Computed values

scalar-relativistic r²SCAN run on an isolated pair of neutral Y and Sb atoms, lowest electronic state found, spin-unrestricted finished: net number of unpaired spins (1.4 Å apart) = 2, net number of unpaired spins (1.5 Å apart) = 2, net number of unpaired spins (1.6 Å apart) = 2, net number of unpaired spins (2.2 Å apart) = 0.00, net number of unpaired spins (2.4 Å apart) = 0.00
scalar-relativistic ωB97M-V run on isolated system of one neutral silicon atom and one neutral iron atom, most stable electronic state found within the spin-unrestricted approach (remark: unlike r2SCAN's) finished: net number of unpaired spins (0.9 Å apart) = 0.00
scalar-relativistic r²SCAN run on isolated system of one neutral zirconium atom and one neutral lead atom, most stable electronic state found within the spin-unrestricted approach finished: net number of unpaired spins (0.35 Å apart) = 0.00, net number of unpaired spins (0.4 Å apart) = 4, net number of unpaired spins (0.45 Å apart) = 6, net number of unpaired spins (0.6 Å apart) = 2, net number of unpaired spins (0.7 Å apart) = 2, net number of unpaired spins (0.8 Å apart) = 2
scalar-relativistic r²SCAN run on isolated system of one neutral xenon atom and one neutral osmium atom, most stable electronic state found within the spin-unrestricted approach (remark: spin-contaminated, so the true ground state's may differ) finished: net number of unpaired spins (2.2 Å apart) = 0.00
scalar-relativistic r²SCAN run on isolated system of one neutral copper atom and one neutral tungsten atom, most stable electronic state found within the spin-unrestricted approach finished: net number of unpaired spins (0.35 Å apart) = 1, net number of unpaired spins (0.4 Å apart) = 1, net number of unpaired spins (0.45 Å apart) = 1, net number of unpaired spins (0.5 Å apart) = 3, net number of unpaired spins (0.6 Å apart) = 3, net number of unpaired spins (0.7 Å apart) = 3
scalar-relativistic r²SCAN run on an isolated pair of neutral N and Ti atoms, lowest electronic state found, spin-unrestricted finished: net number of unpaired spins (0.35 Å apart) = 1, net number of unpaired spins (0.4 Å apart) = 1, net number of unpaired spins (0.45 Å apart) = 3, net number of unpaired spins (0.5 Å apart) = 3, net number of unpaired spins (0.6 Å apart) = 3, net number of unpaired spins (0.7 Å apart) = 3
scalar-relativistic Hartree-Fock run on an isolated pair of neutral W and Os atoms, lowest electronic state found, spin-unrestricted (remark: unlike r2SCAN's) finished: net number of unpaired spins (0.45 Å apart) = 0.00, net number of unpaired spins (0.9 Å apart) = 4, net number of unpaired spins (1 Å apart) = 4, net number of unpaired spins (1.1 Å apart) = 4, net number of unpaired spins (1.2 Å apart) = 4
scalar-relativistic r²SCAN run on an isolated pair of neutral Ti and Ba atoms, lowest electronic state found, spin-unrestricted finished: net number of unpaired spins (0.8 Å apart) = 0.00, net number of unpaired spins (0.9 Å apart) = 0.00, net number of unpaired spins (1 Å apart) = 2, net number of unpaired spins (1.1 Å apart) = 2, net number of unpaired spins (1.2 Å apart) = 4, net number of unpaired spins (1.3 Å apart) = 4
scalar-relativistic Hartree-Fock run on an isolated pair of neutral Na and Mg atoms, lowest electronic state found, spin-unrestricted (remark: unlike r2SCAN's) finished: net number of unpaired spins (0.125 Å apart) = 3
scalar-relativistic r²SCAN run on an isolated pair of neutral Be and Lu atoms, lowest electronic state found, spin-unrestricted finished: net number of unpaired spins (1.6 Å apart) = 1, net number of unpaired spins (1.8 Å apart) = 3, net number of unpaired spins (2 Å apart) = 3, net number of unpaired spins (2.2 Å apart) = 3
scalar-relativistic r²SCAN run on an isolated pair of neutral Li and Sc atoms, lowest electronic state found, spin-unrestricted finished: net number of unpaired spins (0.07 Å apart) = 6, net number of unpaired spins (0.1 Å apart) = 4, net number of unpaired spins (0.125 Å apart) = 4, net number of unpaired spins (0.15 Å apart) = 4, net number of unpaired spins (0.2 Å apart) = 2, net number of unpaired spins (0.25 Å apart) = 2
scalar-relativistic r²SCAN run on neutral atomic molybdenum in the gas phase, lowest unrestricted SCF solution found finished: net number of unpaired spins = 6, highest occupied orbital energy = -4.82 eV